Simulation summary

Within PBE against the same mixture, NiAcSb in P6$_3$/mmc (compare: mixture) is found to have an energy in PBE above the mixture of its competing phases of 6 meV per atom.
Within PBE against the same mixture, AlRuFe$_2$ in F-43m (compare: mixture) is found to have an energy in PBE above the mixture of its competing phases of 111 meV per atom.
Within PBE against the same mixture, LiSn2 in P4/mmm (compare: mixture) is found to have an energy in PBE above the mixture of its competing phases of 10 meV per atom.
AlTi$_2$B$_2$ in P-6m2 (compare: mixture) was studied in PBE against the same mixture, where its energy in PBE above the mixture of its competing phases equals 8 meV per atom.
Within PBE against the same mixture, Rh$_4$As in Cmmm (compare: mixture) is found to have an energy in PBE above the mixture of its competing phases of 181 meV per atom.
Within PBE against the same mixture, RhRu$_3$B$_6$ in P-6m2 (compare: mixture) is found to have an energy in PBE above the mixture of its competing phases of 37 meV per atom.
GaMo$_8$Hf in R-3m (compare: mixture) was studied in PBE against the same mixture, where its energy in PBE above the mixture of its competing phases equals 71 meV per atom.
Li$_3$N$_3$Br$_2$ in C2/m (compare: mixture) was studied in PBE against the same mixture, where its energy in PBE above the mixture of its competing phases equals 54 meV per atom.
Within PBE against the same mixture, Zr$_3$Hf in Pm-3m (compare: mixture) is found to have an energy in PBE above the mixture of its competing phases of 69 meV per atom.
Within PBE against the same mixture, Ir$_3$RhB in P3m1 (compare: mixture) is found to have an energy in PBE above the mixture of its competing phases of 61 meV per atom.
BiPbTe in P3m1 (compare: mixture) was studied in PBE against the same mixture, where its energy in PBE above the mixture of its competing phases equals 283 meV per atom.
Within PBE against the same mixture, tetragonal YC$_2$ in I4/mmm (compare: mixture) is found to have an energy in PBE above the mixture of its competing phases of 66 meV per atom.
Within PBE against the same mixture, beta-Ni$_3$Sb in Fm-3m (compare: mixture) is found to have an energy in PBE above the mixture of its competing phases of 41 meV per atom.
LiAlS4 in P21/c (compare: mixture) was studied in PBE against the same mixture, where its energy in PBE above the mixture of its competing phases equals 123 meV per atom.
Within PBE against the same mixture, V$_2$B$_3$ in Cmcm (compare: mixture) is found to have an energy in PBE above the mixture of its competing phases of -3 meV per atom.
Within PBE against the same mixture, LuMg2Ga2 in I4/mmm (compare: mixture) is found to have an energy in PBE above the mixture of its competing phases of 53 meV per atom.
Within PBE against the same mixture, Fe$_2$B$_3$ in P6$_3$/mmc (compare: mixture) is found to have an energy in PBE above the mixture of its competing phases of 56 meV per atom.
Pd2Cu2Zn3Sn in R-3m (compare: mixture) was studied in PBE against the same mixture, where its energy in PBE above the mixture of its competing phases equals 54 meV per atom.